DFT results

Crystal  Symmetry  Case  Theory  Remark  Result  measured
Heusler Co2MnGa  Fm-3m  (110) surface, 8.0 Å film  rSCAN  -  DOS near E$_F$ (about ±0.2 eV) 0.755 states/eV per atom; spin polarization near E$_F$ -27.07 %; maximum local spin moment 3.470 Bohr magnetons  -
TaV2Fe3  P4/mmm  -  r2SCAN  -  lattice parameter a 2.810 angstrom; c-axis length 9.338 angstrom  -
tetragonal BaCaPt  P4/nmm  -  PBEsol  -  average volume per atom 30 Å³ per atom  -
cubic Rb$_2$AgCoCl$_6$  Fm-3m  neutral Ag antisite on the Rb site, 40-atom cell, chemical potentials of the pure elements  HSE06  doubtful: it includes the strain energy of another functional's geometry  defect formation enthalpy ΔH$_f$ 3.7 eV  -
D024 TiPt3  P63/mmc  (0001) surface, 4.5 Å film  vdW-DF3-opt1  -  DOS near E$_F$ (about ±0.2 eV) 1.196 states/eV per atom  -
MgGeP2  I-42d  -  HISS  -  calculated widest band gap in the vicinity of the Fermi level 2.367 eV; calculated HOMO-LUMO energy gap ΔE$_{HL}$ 2.367 eV  MgGeP2 (sphalerite, F-43m): band gap = 2.0 eV
Ti5MoZn4  P4/mmm  -  HSEsol  -  DOS near E$_F$ (about ±0.4 eV) 0.548 states/eV per atom  -
monoclinic MgZr$_3$Ir$_2$NiAlGa  Pm  -  HSE06  -  DOS near E$_F$ (about ±0.4 eV) 0.464 states/eV per atom  -
tetragonal PtAu  P4/mmm  -  r2SCAN  -  average volume per atom 16 Å³ per atom  -
orthorhombic CdHg$_4$Se$_3$Te$_2$  Imm2  (100) surface, slab thickness = 8.9 Å  BLYP  -  valence band maximum below the vacuum level 4.9 eV  -
orthorhombic HfTi$_2$GeO$_8$  Immm  -  r²SCAN+D3(BJ)-ATM  -  calculated minimum direct energy gap 2.274 eV  -
B2 FeSi  -  As substituting for Fe, 1 out of 16  PBEsol  -  DOS near E$_F$ (about ±0.4 eV) 0.614 states/eV per atom  -
Li3MgAl4  P-4m2  Zn substituting for Li (14-fold site), 1 in 12  rev-vdW-DF2  -  DOS near E$_F$ (about ±0.4 eV) 0.311 states/eV per atom  -
PdTeI  P42/mmc  Se substituting for Te, 1 in 8  optB86b-vdW  doubtful  DOS near E$_F$ (about ±0.4 eV) 0.492 states/eV per atom  -
tetragonal SnGeSi$_{14}$  I-4m2  -  r2SCAN  -  calculated widest band gap in the vicinity of the Fermi level 0.422 eV; calculated HOMO-LUMO energy gap ΔE$_{HL}$ 0.422 eV  -
rhombohedral YB  R-3m  -  SCAN+rVV10  -  DOS near E$_F$ (about ±0.4 eV) 0.704 states/eV per atom  -